Calculated properties

formula; system; functional; remark; result
hydrogen interstitial (H_i) in the vicinity of the monolayer MoS2/a-HfO2 interface; 0.4 Å into the monolayer MoS2 from interface 2, bonded to 1 O at charge +1, bonded to 1 Hf at charge -1; HSE06+D3(BJ); "one site in one model; a metastable level; this method missed its lab check"; "thermodynamic charge transition level ε(0/-1) relative to the valence band maximum of monolayer MoS2 1.76 eV; EC − ε(0/-1) for monolayer MoS2 0.36 eV; thermodynamic transition level ε(0/-1) relative to the valence band maximum of amorphous HfO2 2.67 eV; E_CBM(a-HfO2) − ε(0/-1) 2.88 eV"
S vacancy near the interface of an amorphous SiO2 layer on a MoS2 monolayer; 1.5 Å into the monolayer MoS2 from interface 1, at a site bonded to 3 Mo; HISS; "one site in one model; a broken-symmetry spin state; the same calculation in HSE06 missed its lab check"; thermodynamic charge transition level ε(0/-1) relative to the valence band maximum of monolayer MoS2 1.18 eV
hydrogen interstitial (H_i) in the vicinity of the monolayer MoS2/a-Al2O3 interface; 0.1 Å into the monolayer MoS2 from interface 2, bonded to 1 O at charge +1, bonded to 1 Al at charge -1; HSE06+D3(BJ); "one site in one model; one charge is only metastable; includes a wider rearrangement of the stack; not converged with the cell's size; this method missed its lab check"; "thermodynamic charge transition level ε(0/-1) relative to the valence band maximum of monolayer MoS2 3.00 eV; EC − ε(0/-1) for monolayer MoS2 -0.88 eV; thermodynamic transition level ε(0/-1) relative to the valence band maximum of amorphous Al2O3 4.12 eV; E_CBM(a-Al2O3) − ε(0/-1) 1.31 eV"